{"compound": "N adatom on Cl-precovered, Si-terminated NbSi2(10-12) (3.9 Cl/nm²)", "system": "slab cell with a surface area of 1.53 nm²", "method": "r²SCAN+rVV10//rev-vdW-DF2", "remark": "the same calculation in rev-vdW-DF2 missed its lab check on clean surfaces; the surface itself rearranges", "change in adsorption energy relative to the clean surface (positive = weaker binding) [eV]": -0.22}
{"compound": "α-quartz silicon dioxide", "system": "boron interstitial, M_tot = 1 μ_B at q = +2, M_tot = 0 μ_B at q = +1, metastable state at q = +2", "method": "HISS", "remark": "one charge is never the lowest (negative U)", "ΔQ in the one-dimensional configuration coordinate diagram (+2/+1) [amu^½ Å]": 3.87, "largest single-atom relaxation between charge states +2 and +1 [Å]": 0.32}
{"compound": "gaseous sulfuryl chloride (SO2Cl2)", "system": "Cl atom (bonded to S; one of 2 alike), isolated molecule", "method": "all-electron r²SCAN ΔSCF on r²SCAN+rVV10 geometries", "Cl 2p3/2 BE shift (reference: Cl attached to H in HCl vapor) [eV]": -0.07}
{"compound": "amorphous In-Ga-Zn oxide (In:Ga:Zn = 2:1:2)", "system": "metal with a share of the trapped electrons at interstitial H (charge -1; with two electrons trapped on metals)", "method": "LAK ΔSCF on r²SCAN geometries", "remark": "not checked against measurements; a learned potential made the glass; most sites may ionize in a larger cell; some sites aren't minima in HSE06; most sites include a lasting rearrangement of the glass; most sites are probably less stable than at charge +1", "1-standard-deviation spread of the In 3d XPS chemical shift over the 34 sites at which that atom is indium [eV]": 0.26}
{"compound": "Sn–N bond scission by H3PO4(aq) in the Sn(OH)3-NHSn(OH)3 cluster model of an oxidized Sn nitride surface", "system": "3 extra explicit H2O, [etchant] = 1 M, incoming ligand coordinates to the metal first", "method": "r²SCAN-D4/SMD//B3LYP-D4", "remark": "this method missed its lab check; includes the metal's uptake of water; the metal may hold too few waters; forms with a further bridge, which can be much lower, were left out", "relative Gibbs energy of the pre-reactive complex (25 °C, separated reactants as zero) [kJ/mol]": -130.3, "free energy of TS1 (Sn–O formation with H transfer) relative to the isolated reactants at 25 °C [kJ/mol]": -120.6, "Gibbs free energy of the product complex relative to the separated reactants at 25 °C [kJ/mol]": -167.1}
{"compound": "InAl3P4", "space_group": "P-43m", "system": "Ti on In's site, an ordered alloy", "method": "DD-RSH-CAM", "remark": "this method missed its lab check on levels", "ZPL position for electron capture by a center of charge +1 [eV]": 1.77, "Franck–Condon shift for electron capture at charge +1 [eV]": 0.26, "mean phonon energy ħω for electron capture at q = +1 [meV]": 45, "lower limit on the Huang–Rhys factor for electron capture by a center of charge +1": 5.7, "classical electron capture barrier for charge state +1 [eV]": 2.25, "peak emission energy E_em for electron capture at charge +1 (if radiative) [eV]": 1.52}
{"compound": "adsorbed O atom on δ-phase Ni2Si(100) (setting b < a < c) with Ni termination and a precoverage of 13.4 Si per nm²", "system": "slab cell with a surface area of 1.05 nm²", "method": "RPBE//rev-vdW-DF2", "remark": "the same calculation in rev-vdW-DF2 missed its lab check on clean surfaces", "formation energy relative to H2O(g) and H2(g) [eV]": -1.07, "change in adsorption energy relative to the clean surface (positive = weaker binding) [eV]": -1.12}
{"compound": "initially clean TiN(100) with 8.4 H atoms added per nm²", "system": "recoil ejection of NH3 from the surface, 1.492 eV of recoil energy imparted along the outward normal to the entire NH3 moiety, attached via 1 N–Ti bond with its N lying 0.65 Å beneath the topmost atom, 0.71 nm² simulation cell, 0 K, single run", "method": "r²SCAN molecular dynamics", "remark": "may be off, as the trajectory didn't conserve energy well", "outward z-displacement of NH3 at time 13.3 fs [Å]": 0.51, "outward z-displacement of NH3 at time 29.8 fs [Å]": 1.01, "outward z-displacement of NH3 at time 52.3 fs [Å]": 1.52, "outward z-displacement of NH3 at time 79.3 fs [Å]": 2.00, "outward z-displacement of NH3 at time 112.3 fs [Å]": 2.52}
{"compound": "2H-aluminum nitride", "system": "zinc–zinc defect pair (Zn_Al–Zn_Al), charge +1, spin 3/2, about Cs symmetry, nucleus: Al with 4 N at 1.87 to 1.91 Å, 1.91 Å from the atom with the most spin, mean of 2 alike, the lower in isotropic coupling's size of 2 such", "method": "DD-PBE0 on HSE06 geometries", "remark": "the isotropic part lacks core polarization", "isotropic hyperfine parameter a for ²⁷Al [MHz]": -7.56, "axial part b of the aluminum-27 hyperfine interaction (A∥ = A_iso + 2b) [MHz]": 0.35}
{"compound": "180°-rotated PbCl2 homobilayer of CdI2 type in the AbC AcB stacking", "system": "bottom-up stacking notation, uppercase anions", "method": "r²SCAN+rVV10", "d_int (distance between the layers' facing atomic planes) [Å]": 2.674, "ω_shear (rigid layers) [1/cm]": 18.8, "wavenumber of the rigid-layer breathing mode [1/cm]": 26.2}
{"compound": "4H-silicon carbide", "system": "aluminum–germanium defect pair (Al_Si–Ge_Si), 4H polytype, charge 0, spin 1/2, on the hexagonal site of Si and the hexagonal site of Si, about C1 symmetry, nucleus: C with 4 Si at 1.89 to 1.90 Å, 3.0 Å from the atom with the most spin", "method": "DFT-HSE06", "remark": "probably depends on the cell's size", "smallest-magnitude principal component of the carbon-13 HFC tensor [MHz]": -2.40, "intermediate-magnitude principal value of the ¹³C hyperfine tensor [MHz]": -2.48, "principal ¹³C hyperfine coupling constant of largest magnitude [MHz]": 25.6, "core-polarization correction to the ¹³C Fermi-contact hyperfine coupling [MHz]": -10.8}
{"compound": "amorphous InGaZnO4 quenched at 3 K/ps", "system": "In atom (bonded to 4 O and 1 H; to 5 O without the defect; 1.94 Å from the defect) at interstitial H (charge -1; as H on metal; nearest metals Ga at 1.8 Å, In at 1.9 Å, Ga at 2.6 Å, In at 2.8 Å and Zn at 3.5 Å)", "method": "LAK on r²SCAN geometries", "remark": "such values missed their lab check, which had only other elements; a learned potential made the glass; usually not the lowest form at this charge; includes a lasting rearrangement of the glass", "¹¹⁵In C_Q [MHz]": 218}
{"compound": "the aqueous oxidation of the Si-Si bond of SiF3-SiH3 (a cluster model of silicon) by H2O2 with HCl", "system": "3 further explicit waters, etchant at 1 mol/L, its parts already together, multistep oxidation", "method": "ωB97M-V/SMD//B3LYP-D4", "remark": "this method missed its lab check; the change with temperature is unreliable", "ΔG‡(80 °C, largest rise from reactants or any earlier minimum) [kJ/mol]": 74.1, "log₁₀(k_TST/s⁻¹) per bond (80 °C, [preassociated etchant] = 1 M)": 1.9}
{"compound": "nitrogen dangling bond with two Si neighbours and one Ga neighbour plus an added H atom, near the interface of Si3N4 grown on the polar faces of GaN", "system": "a-Si3N4/GaN(0001) Ga-face, interface 1, 1.3 Å into the a-Si3N4", "method": "DFT-HSE06", "remark": "one site in one model; a lower structure may be missing; not checked against measurements", "BE w.r.t. free H atom (positive = bound, midgap E_F in GaN) [eV]": 3.96, "binding energy relative to an isolated H atom with the Fermi level at the conduction band minimum of GaN (positive = bound) [eV]": 2.35}
{"compound": "aqueous oxidation of the Ge-Si bond of Ge(OH)-Si at a corner of a ten-atom cage cut from silicon and capped with H, as on a (111) face, with Si elsewhere (a cluster model of SiGe) by peracetic acid", "system": "1 M etchant, +3 explicit H2O, multi-step oxidation", "method": "r²SCAN-D4/SMD//B3LYP-D4", "remark": "this method missed its lab check; ωB97M-V's barriers for Ge and SiGe are far above those from measured etch rates", "ΔG‡(25 °C, largest rise from reactants or any earlier minimum) [kJ/mol]": 68.8, "log10 of the Eyring rate constant per bond (s⁻¹) at 25 °C and 1 M etchant": 0.7}
{"compound": "single Re atom on freestanding 1T-PtSe2 monolayer with two Se vacancies at nearest sites on opposite faces", "method": "rev-vdW-DF2 on r²SCAN+rVV10 geometries", "remark": "not checked against measurements; may not be converged; a trap on the path costs more to leave", "through-plane migration barrier across the sheet from the landing site [eV]": 0.67}
{"compound": "aqueous cleavage of the Si-Si bond of Si(OH)2-Si on an edge of a ten-atom silicon cage capped with H, as on a (100) face (a cluster model of silicon), by HF2⁻ with NH4⁺", "system": "extra explicit H2O: 3, etchant: 1 mol/L, preassociated, mechanism: associative", "method": "ωB97M-V/C-PCM//B3LYP-D4", "remark": "this method missed its lab check", "ΔG‡(25 °C, largest rise from reactants or any earlier minimum) [kJ/mol]": 57.8, "log₁₀(k_TST/s⁻¹) per bond (25 °C, [preassociated etchant] = 1 M)": 2.7}
{"compound": "alpha-Al2O3", "space_group": "R-3c", "system": "vanadium (V, which isn't a vacancy) on Al's site, charge 0, spin 1, about C3 symmetry, nucleus: Al with 6 O at 1.85 to 1.97 Å, 2.81 Å from the atom with the most spin, mean of 3 alike", "method": "DD-PBE0 on HSE06 geometries", "²⁷Al quadrupolar coupling constant [MHz]": 1.75, "integrated spin magnetization in the atom's Voronoi volume [electrons]": 0.001}
{"compound": "[V(C6H5O7)(H2O)3] in water", "system": "octahedral, triplet, ligand bound by 1 alcohol O and 2 carboxyl O, protonated at carboxyl O; ligand, in any protonation state: citrate", "method": "B3LYP-D4/C-PCM with no outer waters", "harmonic frequency of the highest-energy normal mode [1/cm]": 3818}
{"compound": "H adatom on I-precovered, Al-terminated Al3Ta(110) (5.7 I/nm²)", "system": "slab cell with a surface area of 1.4 nm²", "method": "rev-vdW-DF2", "Bader charge on the adsorbate (net) [e]": -0.59, "ΔΦ (after minus before adsorption) [eV]": 0.05, "harmonic ν_max of the adsorbate [1/cm]": 1642}
{"compound": "GaSb (F-43m) with Ge on 1.56% of the Sb sites (2.7×10²⁰ cm⁻³)", "system": "periodic array of neutral dopants, at the undoped r2SCAN+rVV10 lattice, no spin-orbit coupling", "method": "DFT-r2SCAN", "remark": "the same calculation in HSE06 missed its lab check", "calculated carrier-induced bandgap shift at matched hole density (undoped host, uniform neutralising background) [eV]": 0.000, "upward shift of the absorption onset energy (pristine host, same hole density, uniform neutralising background) [eV]": 0.308, "conductivity effective mass of the undoped host with an equal hole concentration in jellium [mₑ]": 0.305, "unscreened ħω_p (undoped host, same hole concentration in jellium) [eV]": 1.12}
{"compound": "cubic gallium antimonide", "system": "rhodium substituting for gallium", "method": "r²SCAN+rVV10 with HSE06 band edges", "remark": "an unsure finite-size correction; a lower state may be missing", "no-phonon line energy for hole trapping by the defect in charge state -1 [eV]": 0.57, "relaxation energy for hole capture in charge state -1 [eV]": 0.10, "avg. phonon energy (h⁺ capture at q = -1) [meV]": 18, "lower limit on the Huang–Rhys factor for hole capture by a center of charge -1": 5.6, "classical barrier ΔE_b for non-radiative hole capture in the -1 charge state [eV]": 0.56, "free-to-bound emission linewidth at room temperature (hole capture in charge state -1) [eV]": 0.17}
{"compound": "the reaction HCHO* → HCO* + H* on Ru(0001) precovered with 1.3 dmpd per nm²", "system": "1.59 nm² cell, dmpd: 2,4-dimethylpentadienyl", "method": "r²SCAN+rVV10//rev-vdW-DF2", "remark": "the same calculation in rev-vdW-DF2 missed its lab check on clean surfaces' barriers; the clean surface's cell may differ in width", "ΔE_a,app (covered − clean), with gas-phase reference states [eV]": 0.09}
{"compound": "diamond cubic silicon", "system": "platinum–silicon defect pair (Pt_Si–Si_i), net spin moment: 1 μB for charge +1, 0 μB for charge 0", "method": "DD-r²SCAN + one-dimensional multiphonon theory with HSE06 coupling", "remark": "it has rearranged away from the named sites; from an extrapolated curve; near or past the s-wave limit, so it only shows fast capture; such values missed their lab check badly, and real capture can be far faster", "σ_p (direct multiphonon, 300 K, q = 0) [cm²]": 4e-14}